First-principles data

YSc$_2$In$_2$N$_5$ (R$\bar{3}$m), +0.8% (0001) biaxial strain | GGA-PBE | hole mass (harmonic mean over directions) 0.422 m_e
Cu$_4$In$_3$AlO$_8$ (P2/m), under uniaxial strain of +0.5% in the [001] direction | GGA-PBEsol (remark: doubtful) | hole mass (harmonic mean over directions) 3.096 m_e
layered LiCoO2 (R-3m), -1% biaxial strain in the (11-20) plane | GLLB-SC (remark: doubtful) | hole mass (harmonic mean over directions) 4.152 m_e
SnS2, sheet, +1.5% biaxial strain in its plane | rSCAN | hole mass (harmonic mean over directions) 0.498 m_e | energy relative to the unstrained cell 4.654 meV/atom | mean in-plane stress, positive in tension 1.388 N/m
Ga$_2$Al$_2$P$_3$As (Cm), under uniaxial strain of +0.5% in the [001] direction | GGA-PBE | hole mass (harmonic mean over directions) 0.292 m_e | energy relative to the unstrained cell 0.184 meV/atom | uniaxial stress, positive in tension 0.607 GPa
K$_2$TaVO$_6$ (Fm$\bar{3}$m) | DFT-LDA (remark: doubtful) | hole mass (harmonic mean over directions) 1.417 m_e
Pb$_2$HfTiO$_6$ (R3m) | GGA-PBEsol | hole mass (harmonic mean over directions) 0.595 m_e | energy relative to the Amm2 structure -2.93 meV/atom
Y$_3$GeN$_3$O$_2$ (Fmm2), with the lattice vectors of La$_3$GeN$_3$O$_2$ | GGA-PBEsol (remark: doubtful: a control may not isolate what it is meant to, or may not be quite as described) | hole mass (harmonic mean over directions) 1.602 m_e
γ-copper(I) iodide, -1.5% (111) biaxial strain | PBEsol+D3 | hole mass (harmonic mean over directions) 0.430 m_e | energy relative to the unstrained cell 2.810 meV/atom | mean in-plane stress, positive in tension -1.140 GPa; vs experiment: unstrained CuI (γ, F-43m): hole mass 1.4 m_e
Sn$_2$Pt$_2$S$_7$Se (Cm), under uniaxial strain of -3% in the [100] direction | optB88-vdW | hole mass (harmonic mean over directions) 0.763 m_e
HfTiZr$_2$O$_8$ (I$\bar{4}$2m) | GGA-PBE | hole mass (harmonic mean over directions) 1.678 m_e
BaBiS2F (P4/nmm) | PBE+D3(BJ) | hole mass (harmonic mean over directions) 0.818 m_e